Within HSE06, silicon replacing boron adjacent to magnesium replacing boron in c-BN (global-minimum configuration found for each charge state) (remark: not checked against measurements) is found to have a (+1/0) charge transition level above the VBM at -1.5% hydrostatic volume change of 0.117 eV, a (+1/0) charge transition level above the VBM at +1.5% hydrostatic volume change of 0.110 eV, an ε(+1/0) − E$_{VBM}$ at -2% (001) biaxial strain, lowest-energy orientation of 0.038 eV, an ε(+1/0) − E$_{VBM}$ for the lowest-energy orientation under [110] uniaxial stress at -1% strain of 0.086 eV and an ε(+1/0) − E$_{VBM}$ for the lowest-energy orientation under [110] uniaxial stress at +1% strain of 0.058 eV. C on As's site next to Ga on As's site in zinc-blende GaAs in F-43m (in its lowest form at each charge) was studied in HSE06 (remark: the spin is unsure), where its (+1/0) charge transition level above the VBM at -1.5% hydrostatic volume change equals 0.150 eV, its (+1/0) charge transition level above the VBM at +1.5% hydrostatic volume change equals 0.188 eV, its ε(+1/0) − E$_{VBM}$ at +2% (001) biaxial strain, lowest-energy orientation equals 0.027 eV, its ε(+1/0) − E$_{VBM}$ for the lowest-energy orientation under [110] uniaxial stress at -1% strain equals 0.090 eV and its ε(+1/0) − E$_{VBM}$ for the lowest-energy orientation under [110] uniaxial stress at +1% strain equals 0.158 eV. Within HSE06, nitrogen replacing carbon adjacent to chlorine replacing carbon in 4H-SiC (global-minimum configuration found for each charge state) (remark: not checked against measurements) is found to have a (+1/0) charge transition level above the VBM at -1.5% hydrostatic volume change of 2.572 eV, a (+1/0) charge transition level above the VBM at +1.5% hydrostatic volume change of 2.530 eV, an ε(+1/0) − E$_{VBM}$ at -2% biaxial (001) strain of 2.530 eV, an ε(+1/0) − E$_{VBM}$ at +2% biaxial (001) strain of 2.371 eV, an ε(+1/0) − E$_{VBM}$ for the lowest-energy orientation under [100] uniaxial stress at -1% strain of 2.505 eV and an ε(+1/0) − E$_{VBM}$ for the lowest-energy orientation under [100] uniaxial stress at +1% strain of 2.514 eV. Silicon replacing aluminum adjacent to nitrogen replacing oxygen in corundum (Al$_2$O$_3$) (global-minimum configuration found for each charge state) was studied in HSE06 (remark: the supercell may bias an open shell's anisotropy; not checked against measurements), where its (+1/0) charge transition level above the VBM at -1.5% hydrostatic volume change equals 2.231 eV, its (+1/0) charge transition level above the VBM at +1.5% hydrostatic volume change equals 2.260 eV, its ε(+1/0) − E$_{VBM}$ at -2% biaxial (001) strain equals 2.167 eV, its ε(+1/0) − E$_{VBM}$ at +2% biaxial (001) strain equals 2.128 eV, its ε(+1/0) − E$_{VBM}$ for the lowest-energy orientation under [100] uniaxial stress at -1% strain equals 2.231 eV and its ε(+1/0) − E$_{VBM}$ for the lowest-energy orientation under [100] uniaxial stress at +1% strain equals 2.230 eV. Within HSE06, phosphorus replacing silicon adjacent to lanthanum replacing hafnium in HfSiO$_4$ in I4$_1$/amd, No. 141 (global-minimum configuration found for each charge state) (remark: its two charges lie on unlike sites or axes; not checked against measurements) is found to have a (0/-2) charge transition level above the VBM at -1.5% hydrostatic volume change of 6.036 eV, a (0/-2) charge transition level above the VBM at +1.5% hydrostatic volume change of 5.880 eV, an ε(0/-2) − E$_{VBM}$ at -2% biaxial (001) strain of 5.964 eV, an ε(0/-2) − E$_{VBM}$ at +2% biaxial (001) strain of 5.947 eV, an ε(0/-2) − E$_{VBM}$ for the lowest-energy orientation under [100] uniaxial stress at -1% strain of 5.962 eV and an ε(0/-2) − E$_{VBM}$ for the lowest-energy orientation under [100] uniaxial stress at +1% strain of 5.957 eV. Sulfur replacing oxygen adjacent to calcium replacing hafnium in baddeleyite-type HfO$_2$ (global-minimum configuration found for each charge state) was studied in HSE06 (remark: its two charges lie on unlike sites or axes; not checked against measurements), where its (+2/0) charge transition level above the VBM at -1.5% hydrostatic volume change equals 1.961 eV, its (+2/0) charge transition level above the VBM at +1.5% hydrostatic volume change equals 1.955 eV, its ε(+2/0) − E$_{VBM}$ at -2% biaxial (001) strain equals 1.967 eV, its ε(+2/0) − E$_{VBM}$ at +2% biaxial (001) strain equals 1.970 eV, its thermodynamic transition level ε(+2/0) relative to the valence band maximum, uniaxial stress along [100] giving -1% strain equals 1.997 eV and its thermodynamic transition level ε(+2/0) relative to the valence band maximum, uniaxial stress along [100] giving +1% strain equals 1.901 eV.